Calculated properties

InGaZnO4 quenched into the amorphous state at 3 K ps⁻¹, Ga atom (bonded to 5 O at 1.86 to 2.08 Å), pristine, quenched model 7 by r2SCAN meta-GGA (remark: such values missed their lab check; a learned potential made the glass) → quadrupole coupling C_Q of ⁷¹Ga 19.5 MHz, field-gradient asymmetry η 0.40